Simulation summary

crystal & symmetry & system & theory & remark & result \\
\hline
initially bare amorphous Al2O3, after adsorbing 9.9 HBr per nm² & - & 1.11 nm² cell & r²SCAN+rVV10 & a rebuilt layer, which a real surface needn't reach; one patch of a glass that a learned potential made & ⟨q_Bader⟩, added H, CN_O = 1 0.62 e; mean H-O bond distance for added H coordinated to 1 O 0.976 angstrom \\
amorphous In-Ga-O with In:Ga = 3:1 & - & O atom (bonded to 3 In and 1 Ga; 2.41 Å from the defect) at an O vacancy (charge +2; the missing O was bonded to 3 In and 1 Ga; nearest metals Ga at 2.0 Å, In at 2.3 Å, In at 2.7 Å, In at 2.8 Å and In at 3.1 Å) & HSE06 on r²SCAN geometries & such values missed their lab check; a learned potential made the glass & ¹⁷O quadrupole coupling C_Q (eQV_zz/h) 3.21 MHz \\
gas-phase dissociative ionization e⁻ + LaEt2(NH2) → LaEt2⁺ + NH2 + 2 e⁻ & - & - & B2GP-PLYP-D3(BJ)//ωB97X-D3(BJ) & not checked against measurements & thermodynamic threshold energy at 0 K 8.70 eV \\
one-layer CuSbP₂Se₆ sheet adopting the CuInP₂S₆ structure & - & P up, relaxed from a polar starting geometry & r²SCAN+rVV10 & another form is lower than the polar one & lattice parameter a 6.517 angstrom \\
rutile SnO2 & P42/mnm & Au on Sn's site, charge -1, spin 1, about D2h symmetry, nucleus: O with 2 Sn at 2.02 Å and 1 Au at 2.16 Å, 2.16 Å from the atom with the most spin, mean of 4 alike & DD-PBE0 on HSE06 geometries & the ground state is unsure & ¹⁷O A_iso -48.2 MHz; anisotropic ¹⁷O hyperfine coupling constant b (A∥ = a + 2b) -12.8 MHz; ¹⁷O quadrupole coupling constant 7.57 MHz; Voronoi spin population of the atom 0.152 electrons \\
the reaction Hf(N(CH3)2)(NH3)(Cp)* → Hf(N(CH3)2)(NH2)(Cp)* + H* on Hf/N-terminated HfN(100) & - & - & rev-vdW-DF2 & the barrier may be too low, as DFT didn't follow the whole path & r(N···H) of the scissile bond in the transition structure 1.35 angstrom; imaginary frequency of the transition state (magnitude, rigid slab) 1293 cm-1; net Bader charge of the adsorbate at the transition state -0.61 e; zero-point energy contribution to the forward activation barrier -0.18 eV \\
the gas-phase dissociation TaCl(NMe2)⁺ → TaCl + NMe2⁺ (rearranged) & - & - & ωB97M-V//ωB97X-D3(BJ) & not checked against measurements; a ground state's spin is unsure & dissociation energy at 0 K 3.21 eV \\
gaseous B(tBu)Cl2 & - & name: (tert-butyl)dichloroborane & binary-encounter-Bethe (BEB) theory on G0W0 levels//ωB97X-D3(BJ) & not checked against measurements & total EI cross section (12 eV) 0.169 Å²; total EI cross section (15 eV) 2.17 Å²; total EI cross section (20 eV) 6.91 Å²; total EI cross section (30 eV) 13.7 Å²; total EI cross section (50 eV) 19.1 Å²; total EI cross section (70 eV) 20.1 Å² \\
the gas-phase protolysis In(OH)2F + H2O → In(OH)3 + HF & - & - & collision-limit rate theory on PBE0-D3(BJ)//ωB97X-D3(BJ) & the same calculation in ωB97M-V missed its lab check on rates; no saddle was found, and the real rate may be far lower & log10 of the upper-bound bimolecular rate constant in cm³/(molecule·s) at 100 °C (high-pressure limit) -14.1; log10 of the upper-bound bimolecular rate constant in cm³/(molecule·s) at 200 °C (high-pressure limit) -13.2; log10 of the upper-bound bimolecular rate constant in cm³/(molecule·s) at 300 °C (high-pressure limit) -12.5; log10 of the upper-bound bimolecular rate constant in cm³/(molecule·s) at 400 °C (high-pressure limit) -12.0 \\
CoCl₂(10-14) with a single extra CoCl₂ formula unit & - & reaction Co* + Cl* + Hhfac(g) → Co(hfac)* + HCl(g) at the added Co atom (originally bonded to 4 Cl), in-plane supercell area: 1.49 nm2 & r²SCAN+rVV10 & not checked against measurements & ΔE_uptake of the ligand -0.72 eV \\
amorphous In-Ga-O with In:Ga = 1:5 & - & In atom (neighbours O at 2.07, 2.10, 2.12, 2.20, 2.39 and 2.44 Å; nearest metal Ga at 2.98 Å), pristine, quenched model 5 & LAK ΔSCF on r²SCAN geometries & not checked against measurements; a learned potential made the glass & In 3d binding energy relative to the average for indium in the defect-free film 0.06 eV \\
low quartz (SiO₂) & - & substitutional Al on the Si site neighboring substitutional Sn on the Si site, q = 0, S = 1/2, approximately C1 symmetry & PBEsol on HSE06 geometries & HSE06, which gave the structure, may spread the hole too far & total aluminum spin population -0.01 electrons; total oxygen spin population 1.02 electrons; total silicon spin population 0.00 electrons; total tin spin population -0.01 electrons \\